Computed values

laitakarite (Bi4Se3) (space group R-3m, rhombohedral), Au incorporated on the Bi sublattice (3-fold site), 1 of 16 replaced; HSE06+D3(BJ); calculated ε(lowest unoccupied) − ε(highest occupied) 0.000 eV